{"formula": "HfTa₃C₄", "sg": "Cmmm", "case": "v_{Ta}× (site 1 of 2), 32-atom cell, from the pure elements", "xc": "r²SCAN", "formation enthalpy [eV]": 4.4}